DFT results

gas-phase reaction AlMe(OH)2 → Al(OH)2 + Me; a collision-limit estimate on CCSD(T)//PBE0-D3(BJ) (remark: not checked against measurements); log10 of the upper limit to the high-pressure-limit rate constant (s⁻¹) at 200 °C: -21.1; log10 of the upper limit to the high-pressure-limit rate constant (s⁻¹) at 300 °C: -14.3; log10 of the upper limit to the high-pressure-limit rate constant (s⁻¹) at 400 °C: -9.6